Simulation summary

[BEEF-vdW] TaNb2Al9 in C2/m, (110) surface, 10.5 Å film (remark: doubtful: it includes the strain energy of another functional's geometry): γ_surf = 2.22 J/m²
[r²SCAN] L12 Fe₃Ge, iron-site bismuth, x_Bi = 16.7%: mean dopant–neighbour distance over the 12 closest atoms = 2.785 Å, per-atom volume change ΔV/V0 = 17.91 %
[HSE06] CuCoS₂, thin film exposing the (11-20) face, thickness: approx. 12 Å, indexing: ordered cell, substitution: Cd for outermost Co: computed energy gap = 0.00 eV
[BEEF-vdW] SrBi₂HfO₆ in R3, no. 146: computed energy gap = 3.22 eV